Computed values

* amorphous Ta2O5 with 4.7 OH per nm², reaction O-H* + MoCl5 → O-MoCl4* + HCl, 1.27 nm² cell, gas at 10 Pa: transition-state theory on optB88-vdW//r²SCAN+rVV10 (remark: r2SCAN+rVV10 missed its lab check on sticking probabilities; a higher saddle may lie on the way; includes a surface proton's move; one patch of a glass that a learned potential made; other bonds change too; the slab has a lower form; with estimated vibrations) common logarithm of the net per-site reaction rate in s⁻¹ at 150 °C, competition from other reactions ignored 4.2, common logarithm of the net per-site reaction rate in s⁻¹ at 250 °C, competition from other reactions ignored 4.1, common logarithm of the net per-site reaction rate in s⁻¹ at 350 °C, competition from other reactions ignored 4.1, common logarithm of the net per-site reaction rate in s⁻¹ at 450 °C, competition from other reactions ignored 4.1
* bare WC(0001), ending in W, reaction SiMe3(NMe2) → C5H14NSi* + H* (by C-H scission; SiMe3(NMe2) = (dimethylamino)trimethylsilane), 10 Pa gas pressure, 0.88 nm² cell: transition-state theory on rev-vdW-DF2//r²SCAN+rVV10 (remark: this method missed its lab check on sticking probabilities; a lower, reacted state exists) common logarithm of the net per-site reaction rate in s⁻¹ at 150 °C, competition from other reactions ignored 4.4, common logarithm of the net per-site reaction rate in s⁻¹ at 250 °C, competition from other reactions ignored 4.3, common logarithm of the net per-site reaction rate in s⁻¹ at 350 °C, competition from other reactions ignored 4.0, common logarithm of the net per-site reaction rate in s⁻¹ at 450 °C, competition from other reactions ignored 3.3
* amorphous Al2O3 with 7.2 OH per nm², reaction MoOF4 → MoOF3* + F* at a full inhibitor layer of acetylacetone (enol) (bound by Hacac + OH* → C5H7O2* + H2O; 3.6 per nm²), less one molecule per cell,, 1.11 nm² cell, gas at 10 Pa: transition-state theory on optB88-vdW//r²SCAN+rVV10 (remark: not checked against measurements; from a constrained structure, not a true saddle; in the adsorbed product the ligand only bridges to the surface; one patch of a glass that a learned potential made; the product can fall back, so it assumes a further step that takes 1 s; the slab has a lower form; the true top may be higher; with estimated vibrations) common logarithm of the net per-site reaction rate in s⁻¹ at 250 °C, competition from other reactions ignored 0.5, common logarithm of the net per-site reaction rate in s⁻¹ at 400 °C, competition from other reactions ignored -2.8, common logarithm of the net per-site reaction rate in s⁻¹ at 550 °C, competition from other reactions ignored -4.8
* clean (111) facet of Cu, reaction [C5H7O2]* + Hf(OtBu)4 → OtBu* + [C5H7O2]Hf(OtBu)3* (Hf(OtBu)4 = tetrakis(tert-butoxo)hafnium) at a full inhibitor layer of acetylacetone (enol) (bound by Hacac → C5H7O2* + ½ H2; 2.7 per nm²), 10 Pa gas pressure, 1.48 nm² cell: transition-state theory on rev-vdW-DF2//r²SCAN+rVV10 (remark: not checked against measurements; a product has no bond to the surface, and might desorb; from a constrained structure, not a true saddle; with estimated vibrations) common logarithm of the net per-site reaction rate in s⁻¹ at 150 °C, competition from other reactions ignored -15.0, common logarithm of the net per-site reaction rate in s⁻¹ at 250 °C, competition from other reactions ignored -13.0, common logarithm of the net per-site reaction rate in s⁻¹ at 350 °C, competition from other reactions ignored -11.6
* a-Si3N4 with 4.3 NH2/nm² and 4.3 NH/nm², reaction [C5H7O2]* + Mo(PhEt)2 → [C5H7O2]Mo(PhEt)* + PhEt (Mo(PhEt)2 = bis(ethylbenzene)molybdenum) at a full inhibitor layer of acetylacetone (enol) (bound by Hacac + NH2* → C5H7O2* + NH3; 3.4 per nm²), less one molecule per cell,, 10 Pa gas pressure, 1.16 nm² cell: transition-state theory on optB88-vdW//r²SCAN+rVV10 (remark: not checked against measurements; crowded by its periodic images; from a constrained structure, not a true saddle; its edge-sharing tetrahedra may be unusually reactive; one patch of a glass that a learned potential made; the slab has a lower form; the top may be a constrained point on the way into the layer; with estimated vibrations) common logarithm of the net per-site reaction rate in s⁻¹ at 150 °C, competition from other reactions ignored -5.3, common logarithm of the net per-site reaction rate in s⁻¹ at 250 °C, competition from other reactions ignored -4.8, common logarithm of the net per-site reaction rate in s⁻¹ at 350 °C, competition from other reactions ignored -4.5
* clean (100) surface of TiN, reaction Ru(PhEt)(Et-chd) → Ru(PhEt)* + Et-chd* (Ru(PhEt)(Et-chd) = (1-ethyl-1,4-cyclohexadiene)(ethylbenzene)ruthenium) at a full inhibitor layer of butylphosphonic acid (bound by BuPO3H2 → PC4H10O3* + ½ H2; 5.6 per nm²), less one molecule per cell,, 10 Pa gas pressure, 1.78 nm² cell: transition-state theory on optB88-vdW//r²SCAN+rVV10 (remark: not checked against measurements; a surface atom is drawn up, over an unknown barrier; from a constrained structure, not a true saddle; its electronic state is in doubt; the final products' energy is unknown; with estimated vibrations) common logarithm of the net per-site reaction rate in s⁻¹ at 150 °C, competition from other reactions ignored -94.0, common logarithm of the net per-site reaction rate in s⁻¹ at 250 °C, competition from other reactions ignored -76.3, common logarithm of the net per-site reaction rate in s⁻¹ at 350 °C, competition from other reactions ignored -64.3
* non-crystalline HfO2 with 6.7 surface OH groups per square nanometer, reaction MoO2Cl2 → MoO2Cl* + Cl* at a full inhibitor layer of (dimethylamino)trimethylsilane (bound by SiMe3(NMe2) + H* → SiC3H9* + C2H7N; 2.5 per nm²), less one molecule per cell,, 10 Pa gas pressure, 1.19 nm² cell: transition-state theory on r²SCAN+rVV10 (remark: not checked against measurements; from a constrained structure, not a true saddle; one patch of a glass that a learned potential made; the product can fall back, so it assumes a further step that takes 1 s; with estimated vibrations) common logarithm of the net per-site reaction rate in s⁻¹ at 250 °C, competition from other reactions ignored 2.0, common logarithm of the net per-site reaction rate in s⁻¹ at 400 °C, competition from other reactions ignored -0.8, common logarithm of the net per-site reaction rate in s⁻¹ at 550 °C, competition from other reactions ignored -3.1
* Si0.5Ge0.5(100)-(2×1), with one H on each dimer atom, reaction Ge-H* + Si2H6 → Ge-SiH2(SiH3)* + H2, 1.22 nm² cell, gas at 10 Pa: transition-state theory on ωB97M-V//r²SCAN+rVV10 (remark: r2SCAN+rVV10 missed its lab check on sticking probabilities; one random arrangement of the alloy) common logarithm of the net per-site reaction rate in s⁻¹ at 150 °C, competition from other reactions ignored -21.1, common logarithm of the net per-site reaction rate in s⁻¹ at 250 °C, competition from other reactions ignored -16.9, common logarithm of the net per-site reaction rate in s⁻¹ at 350 °C, competition from other reactions ignored -14.1, common logarithm of the net per-site reaction rate in s⁻¹ at 450 °C, competition from other reactions ignored -12.0
* bare Mo(110), reaction Hf(NMe2)4 → C8H23HfN4* + H* (by C-H scission; Hf(NMe2)4 = tetrakis(dimethylamido)hafnium) at a full inhibitor layer of butanethiol (bound by BuSH → C4H9S* + ½ H2; 5.9 per nm²), 1.54 nm² cell, gas at 10 Pa: transition-state theory on r²SCAN+rVV10 (remark: not checked against measurements; from a constrained structure, not a true saddle; the final products' energy is unknown; the inhibitors move aside, over an unknown barrier; with estimated vibrations) common logarithm of the net per-site reaction rate in s⁻¹ at 150 °C, competition from other reactions ignored -69.4, common logarithm of the net per-site reaction rate in s⁻¹ at 250 °C, competition from other reactions ignored -57.3, common logarithm of the net per-site reaction rate in s⁻¹ at 350 °C, competition from other reactions ignored -49.1
* amorphous TiO2 with 4.1 OH per nm², reaction [C4H9S]* + Ru(tmm)(CO)3 → [C4H9S]Ru(tmm)(CO)2* + CO (Ru(tmm)(CO)3 = tricarbonyl(trimethylenemethane)ruthenium) at a full inhibitor layer of butanethiol (bound by BuSH + OH* → C4H9S* + H2O; 2.7 per nm²), 1.46 nm² cell, gas at 10 Pa: transition-state theory on optB88-vdW//r²SCAN+rVV10 (remark: not checked against measurements; from a constrained structure, not a true saddle; one patch of a glass that a learned potential made; with estimated vibrations) common logarithm of the net per-site reaction rate in s⁻¹ at 150 °C, competition from other reactions ignored -7.4, common logarithm of the net per-site reaction rate in s⁻¹ at 250 °C, competition from other reactions ignored -6.2, common logarithm of the net per-site reaction rate in s⁻¹ at 350 °C, competition from other reactions ignored -5.3
* clean (0001) facet of Ru, reaction MoCl5 → MoCl5* (between the inhibitors) at a full inhibitor layer of ethanol (bound by EtOH → C2H5O* + ½ H2; 5.7 per nm²), 10 Pa gas pressure, 1.57 nm² cell: transition-state theory on optB88-vdW//r²SCAN+rVV10 (remark: not checked against measurements; from a constrained structure, not a true saddle; the adsorbed precursor is ionized, so this holds only at about one per cell; the inhibitors move aside, over an unknown barrier; the top may be a constrained point on the way into the layer; with estimated vibrations) common logarithm of the net per-site reaction rate in s⁻¹ at 250 °C, competition from other reactions ignored 4.1, common logarithm of the net per-site reaction rate in s⁻¹ at 400 °C, competition from other reactions ignored 2.0, common logarithm of the net per-site reaction rate in s⁻¹ at 550 °C, competition from other reactions ignored -1.0
* non-crystalline SiO2 with 4.1 surface OH groups per square nanometer, reaction O-H* + Si3H8 → O-SiH(SiH3)2* + H2, 10 Pa gas pressure, 1.45 nm² cell: transition-state theory on HSE06-D3(BJ)//r²SCAN+rVV10 (remark: r2SCAN+rVV10 missed its lab check on sticking probabilities; one patch of a glass that a learned potential made; the slab has a lower form) common logarithm of the net per-site reaction rate in s⁻¹ at 150 °C, competition from other reactions ignored -11.0, common logarithm of the net per-site reaction rate in s⁻¹ at 250 °C, competition from other reactions ignored -9.2, common logarithm of the net per-site reaction rate in s⁻¹ at 350 °C, competition from other reactions ignored -7.9, common logarithm of the net per-site reaction rate in s⁻¹ at 450 °C, competition from other reactions ignored -6.9